Simulation summary

We ran MACE-MPA-0 (machine-learned potential) on BaPbSn2O6 (P4/mmm) and found that its B$_{0}$ is 137 GPa. We ran PET-OMAD-S (machine-learned potential) on zirconium molybdenum nitride (ZrMoN$_{2}$) (P$\bar{6}$m2) and found that its B$_{0}$ is 277 GPa. When In$_{2}$NP (P$\bar{4}$m2) is calculated with MACE-MPA-0 (machine-learned potential), the B$_{0}$ is 77 GPa. We ran WC on L12 NbZn3 (Pm-3m) and found that its B$_{0}$ is 139 GPa. We ran PBE on scandium aluminate (Pm$\bar{3}$m) and found that its B$_{0}$ is 201 GPa. Measurements on ScAlO3 (orthorhombic perovskite, Pnma) find a bulk modulus of 218 GPa (298 K). When Ba3HfTi2O9 (Amm2) is calculated with MACE-MPA-0+D3(BJ) (machine-learned potential), the B$_{0}$ is 130 GPa. When Ta3Nb2VN6 (Pm) is calculated with PET-OMat-S (machine-learned potential), the B$_{0}$ is 329 GPa. When TaW5N6 (P3m1) is calculated with MACE-MPA-0 (machine-learned potential), the B$_{0}$ is 184 GPa. We ran LDA on intermetallic HgAg$_{3}$ (Pm$\bar{3}$m) (lattice parameters set to HgTi$_{3}$ values) and found that its B$_{0}$ is 155 GPa. When La4Mn3CoSi4 (Pmm2) is calculated with MACE-MPA-0 (machine-learned potential), the B$_{0}$ is 45 GPa. When magnesium manganese oxide (MgMnO$_{2}$) (Cm) is calculated with PET-OMat-S (machine-learned potential), the B$_{0}$ is 107 GPa. When calcium hafnium arsenide (CaHfAs$_{2}$) (R$\bar{3}$m) is calculated with rev-vdW-DF2, the B$_{0}$ is 75 GPa. We ran PET-MAD-S 1.6 (machine-learned potential) on scandium gallium nitride (Sc$_{5}$GaN$_{6}$) (P2/m) and found that its B$_{0}$ is 204 GPa. When ordered Cd$_{0.8}$Zn$_{0.2}$O (R$\bar{3}$m) is calculated with SevenNet-0 (machine-learned potential), the B$_{0}$ is 142 GPa. When WZ indium phosphide is calculated with PBEsol, the B$_{0}$ is 67 GPa. In the lab, InP (zincblende, F-43m) shows a bulk modulus of 71.1 GPa (300 K, derived from measured elastic constants, ultrasonic wave velocity). When strontium cadmium fluoride (Sr$_{3}$CdF$_{8}$) (Pm$\bar{3}$m) is calculated with PBE, the B$_{0}$ is 71 GPa. When intermetallic Li$_{2}$LaGa (Fm$\bar{3}$m) is calculated with PBE, the B$_{0}$ is 41 GPa. We ran PBEsol on ordered GeSe$_{0.25}$S$_{0.75}$ (Pm$\bar{3}$m) and found that its B$_{0}$ is 71 GPa. We ran SevenNet-0 (machine-learned potential) on barium lithium gallium oxide (Ba$_{2}$LiGaO$_{4}$) (P4/mmm) and found that its B$_{0}$ is 75 GPa. We ran MACE-MPA-0 (machine-learned potential) on zirconium tantalum boride (ZrTaB$_{2}$) (P4/mmm) and found that its B$_{0}$ is 223 GPa. When zinc indium aluminum oxide (ZnInAlO$_{4}$) (Imma) is calculated with r2SCAN, the B$_{0}$ is 175 GPa. We ran SevenNet-0 (machine-learned potential) on GeSn5N8 (Pm) and found that its B$_{0}$ is 100 GPa. We ran PET-OMAD-S+D3(BJ) (machine-learned potential) on ordered In$_{0.2}$Ga$_{0.8}$N (I$\bar{4}$m2) and found that its B$_{0}$ is 176 GPa. When magnesium titanium hafnium oxide (Mg$_{2}$TiHfO$_{6}$) (R3) is calculated with PBEsol, the B$_{0}$ is 163 GPa. We ran GFN1-xTB (tight binding) on Mo$_{4}$SSe$_{6}$Te (Pm) (remark: doubtful: it relaxed to a cell whose proportions differ from the given one's by over 8%) and found that its B$_{0}$ is 50 GPa. We ran r2SCAN on MnS (R-3m) and found that its B$_{0}$ is 83 GPa. As measured, MnS (Fm-3m) has a bulk modulus of 81 GPa (298 K, isothermal). We ran PBE on LiYOSe (P3m1) and found that its B$_{0}$ is 74 GPa. We ran PBEsol on simple cubic bismuth and found that its B$_{0}$ is 54 GPa. When Bi (R-3m) is measured, the bulk modulus is 32 GPa (298 K). We ran SevenNet-l3i5 (machine-learned potential) on hcp titanium and found that its B$_{0}$ is 118 GPa. Experimentally, it has a bulk modulus of 107 GPa (hcp, polycrystal). We ran PBE on indium gallium aluminum antimonide (InGa$_{3}$AlSb$_{5}$) (Imm2) and found that its B$_{0}$ is 44 GPa. When bismuth chromite (R32) is calculated with r2SCAN, the B$_{0}$ is 158 GPa. When ordered Zr$_{0.25}$Hf$_{0.75}$O$_{2}$ (P2/m) is calculated with PBE, the B$_{0}$ is 204 GPa.